First-principles data

Task: estimate the r²SCAN result for ScTiPt (Pnma, no. 62).
Answer: ΔH_f -0.97 eV atom⁻¹